DFT results

crystal & space group & system & functional & remark & result \\
\hline
LiYS2 & I41/amd & - & PBEsol & without LO-TO splitting & top zone-centre optical mode 293 cm-1 \\
Al$_6$As$_5$Sb & C222 & - & GFN1-xTB (tight binding) & without LO-TO splitting & top zone-centre optical mode 370 cm-1 \\
Rh$_3$Al$_5$ & Cmm2 & lattice fixed to that of Ag$_3$Al$_5$ & SOGGA & - & D(E) averaged from about 0.2 eV below to about 0.2 eV above E$_F$ 0.499 states/eV per atom \\
CuAlSTe & I2$_1$2$_1$2$_1$ & - & LDA & - & enthalpy of formation -0.5 eV/atom \\
TiW$_2$MoSi$_8$ & Pmmm & - & r2SCAN & - & enthalpy of formation -0.4 eV/atom \\
YHfRuIr & I4/mmm & - & HSEsol & - & D(E) averaged from about 0.4 eV below to about 0.4 eV above E$_F$ 0.278 states/eV per atom; formation energy referenced to the P4/mmm phases of YHfIr$_2$ and YHfRu$_2$ -45.23 meV per atom \\
Ti$_3$S$_2$Se$_4$ & P$\bar{3}$m1 & - & r2SCAN+D3(BJ) & without LO-TO splitting & top zone-centre optical mode 371 cm-1 \\
V$_3$Rh$_2$Pt & P4/mmm & - & HSE06 & - & D(E) averaged from about 0.2 eV below to about 0.2 eV above E$_F$ 0.707 states/eV per atom; G$_H$ 103.8 GPa; E$_{VRH}$ 276.0 GPa; stiffness matrix element C11 502.8 GPa; stiffness matrix element C12 130.0 GPa; stiffness matrix element C13 179.6 GPa \\